| Formula | Symmetry | System | Method | Remark | Result |
|---|---|---|---|---|---|
| monoclinic LiLaO(O2) | #14 | - | DFT-r2SCAN | - | self-trapping energy for holes 1.02 eV; depth of the in-gap state of the self-trapped hole 2.31 eV |
| monoclinic Cd2Zn2PSe2Br | #7 | lithium replacing zinc (Li_{Zn}) | the study of a defect (r2SCAN+rVV10, against HSE06's band edges, with one trapped carrier's self-interaction removed) | - | dopant formation energy ΔEf at EF = E_VBM + Eg/2 1.39 eV |
| tetragonal BaRhPdInSn(112) surface | #129 | - | DFT-r2SCAN | - | surface formation energy 0.85 J m⁻² |
| triclinic TlCu12Al11Te12S12 | #1 | - | B3LYP | - | magnetization M 0.00 μB per atom |
| CdI2 | P42/nmc | - | r2SCAN+rVV10 | - | magnetization M 0.00 μB per atom |
| monoclinic K2GeSe3 | #14 | - | r2SCAN+rVV10 | - | magnetization M 0.00 μB per atom |
| monoclinic ordered Hf0.5Zr0.5I4 | #5 | - | DFT-HSE06 | - | calculated band gap 2.74 eV |
| SrCaSn | Pnma | - | DFT-r2SCAN | - | electronic dielectric permittivity εel (r2SCAN meta-GGA) 13.05 |
| orthorhombic lead cadmium sulfide (PbCd2S3) | #31 | - | r2SCAN+rVV10 | - | magnetization M 0.00 μB per atom |
| orthorhombic CdIn2Sn2Se2S6 | #44 | - | r2SCAN+rVV10 | - | volumetric mass density 4.97 g/cc; decomposition energy ΔEd (compound minus competing phases) 21 meV per atom; E_coh per atom 3.52 eV atom⁻¹ |
| tetragonal ZrGeSb | #129 | - | DFT-PBEsol | - | modulus of rigidity (G) 81 GPa; elastic modulus 195 GPa |
| monoclinic Te4S5 | #5 | - | r2SCAN+rVV10 | - | magnetization M 0.00 μB per atom |
| tetragonal RbLi2Mn3SbAs2 | #129 | - | DFT-r2SCAN | - | max. atomic moment 4.17 μB; saturation magnetic polarisation Js 0.00 T; E(lowest non-FM order) − E(FM) -348 meV per magnetic atom |
| orthorhombic CdAlAsS | #31 | - | G0W0 from r2SCAN (with r2SCAN's spin-orbit coupling added) | - | calculated spin-orbit-corrected G0W0 minimum direct gap 2.42 eV; calculated difference between the direct and fundamental band gaps (G0W0+SOC) 0.00 eV |
| monoclinic Ca9Ge2S8(20-1) surface | #3 | - | DFT-r2SCAN | - | surface formation energy 0.42 J m⁻² |
| orthorhombic lithium iron(III) oxide (LiFeO2) | #36 | (012) surface plane | DFT-r2SCAN | perhaps lowered by a distortion | surface formation energy 1.12 J m⁻² |
| tetragonal MgTiCu intermetallic | #129 | - | DFT-r2SCAN | - | heat of formation -0.11 eV atom⁻¹ |
| monoclinic cobalt zinc gallium germanide (Co2ZnGa4Ge) | #3 | - | r2SCAN+rVV10 | - | volumetric mass density 7.41 g/cc; decomposition energy ΔEd (compound minus competing phases) 39 meV per atom; E_coh per atom 3.61 eV atom⁻¹; electronic density of states at the Fermi level N(EF) 0.18 per eV per atom |
| TiCoGa5 | P4/mmm | (113) surface, no spin | DFT-r2SCAN | - | surface formation energy 1.14 J m⁻² |
| monoclinic copper vanadium oxide (CuVO2) | #12 | - | r2SCAN+U | - | calculated direct band gap 1.07 eV |
| monoclinic cadmium tin telluride (Cd14SnTe16) | #8 | - | DFT-HSE06 | - | calculated band gap 1.03 eV |
| trigonal LiInSeS(0001) surface | #164 | - | r2SCAN+rVV10 | - | ionisation potential from a semi-local functional 5.99 eV; semilocal EA 4.66 eV |
| Zr3CuBe5 | P-62m | - | DFT-r2SCAN | - | magnetization M 0.00 μB per atom |
| tetragonal lithium calcium oxide (Li4CaO) | #129 | (001) surface plane | RPBE | - | N adsorption energy (RPBE) -0.64 eV |